DFT results

Task: estimate the DFT-r2SCAN result for CePtAl5 [P4/mmm].
Answer: PDOS(E_F) of cerium 5d orbitals per eV per atom of Ce 0.32, PDOS(E_F) of cerium 4f orbitals per eV per atom of Ce 1.54, PDOS(E_F) of platinum 5d orbitals per eV per atom of Pt 0.088 and PDOS(E_F) of aluminum 3p orbitals per eV per atom of Al 0.18

Task: estimate the DFT-r2SCAN result for CaCu5Si2 [Immm].
Answer: PDOS(E_F) of calcium 3d orbitals per eV per atom of Ca 0.39, PDOS(E_F) of copper 3d orbitals per eV per atom of Cu 0.13 and PDOS(E_F) of silicon 3p orbitals per eV per atom of Si 0.54

Q: What does r²SCAN+rVV10 give for orthorhombic SrSeBr [Cmce, #64]?
A: The PDOS(E_F) of strontium 4d orbitals per eV per atom of Sr is 0.027, the PDOS(E_F) of selenium 4p orbitals per eV per atom of Se is 0.45 and the PDOS(E_F) of bromine 4p orbitals per eV per atom of Br is 0.004.

Q: What does DFT-r2SCAN give for tetragonal TiPt5Zn4 [P4/mmm, #123]?
A: The PDOS(E_F) of titanium 3d orbitals per eV per atom of Ti is 1.10, the PDOS(E_F) of platinum 5d orbitals per eV per atom of Pt is 0.23 and the PDOS(E_F) of zinc 3d orbitals per eV per atom of Zn is 0.009.

Q: What does r²SCAN+rVV10 give for trigonal Bi3TeS2 [P-3m1, #164]?
A: The PDOS(E_F) of bismuth 6s orbitals per eV per atom of Bi is 0.002, the PDOS(E_F) of bismuth 6p orbitals per eV per atom of Bi is 0.062, the PDOS(E_F) of tellurium 5s orbitals per eV per atom of Te is 0.002, the PDOS(E_F) of tellurium 5p orbitals per eV per atom of Te is 0.024 and the PDOS(E_F) of sulfur 3p orbitals per eV per atom of S is 0.004.

Task: estimate the DFT-r2SCAN result for tetragonal Y2Cu3AuGa4 [P-4m2, #115].
Answer: PDOS(E_F) of yttrium 4d orbitals per eV per atom of Y 0.81, PDOS(E_F) of copper 3d orbitals per eV per atom of Cu 0.13, PDOS(E_F) of gold 5d orbitals per eV per atom of Au 0.13, PDOS(E_F) of gallium 4s orbitals per eV per atom of Ga 0.046 and PDOS(E_F) of gallium 4p orbitals per eV per atom of Ga 0.41

Task: estimate the DFT-r2SCAN result for monoclinic Zr6NbAl5 [P2/m, #10].
Answer: PDOS(E_F) of zirconium 4d orbitals per eV per atom of Zr 0.98, PDOS(E_F) of niobium 4d orbitals per eV per atom of Nb 0.72 and PDOS(E_F) of aluminum 3p orbitals per eV per atom of Al 0.25

Q: What does DFT-r2SCAN give for orthorhombic SrCa3Pd [Amm2, #38]?
A: The PDOS(E_F) of strontium 4d orbitals per eV per atom of Sr is 0.79, the PDOS(E_F) of calcium 3d orbitals per eV per atom of Ca is 0.53 and the PDOS(E_F) of palladium 4d orbitals per eV per atom of Pd is 0.068.

Task: estimate the DFT-r2SCAN result for Ir3S8 [R-3].
Answer: PDOS(E_F) of iridium 5d orbitals per eV per atom of Ir 0.056 and PDOS(E_F) of sulfur 3p orbitals per eV per atom of S 0.043

Q: What does DFT-r2SCAN give for rhombohedral Mg4PdZn2 [R-3m, #166]?
A: The PDOS(E_F) of palladium 4d orbitals per eV per atom of Pd is 0.17 and the PDOS(E_F) of zinc 3d orbitals per eV per atom of Zn is 0.003.

Q: What does DFT-r2SCAN give for Mg2Au3 [I4/mmm]?
A: The PDOS(E_F) of gold 5d orbitals per eV per atom of Au is 0.040.

Q: What does DFT-r2SCAN give for hexagonal YCo3Ge2 [P6/mmm, #191]?
A: The PDOS(E_F) of yttrium 4d orbitals per eV per atom of Y is 0.24, the PDOS(E_F) of cobalt 3d orbitals per eV per atom of Co is 0.52, the PDOS(E_F) of germanium 4s orbitals per eV per atom of Ge is 0.025 and the PDOS(E_F) of germanium 4p orbitals per eV per atom of Ge is 0.15.